Calculated properties

When In2Ga2AlAs5 (space group C2) is calculated with PBEsol+D3(BJ) (remark: doubtful: it includes the strain energy of another functional's geometry), the total energy minus that of the Imm2 configuration in which 40% of pairs are unlike is -1.311 meV atom⁻¹. We ran MACE-MPA-0 (machine-learned potential) on InGa3AlAs5 (space group #44) (20% unlike-species pairs, Imm2 ordering) and found that its total energy minus that of the Imm2 configuration in which 40% of pairs are unlike is 0.280 meV atom⁻¹.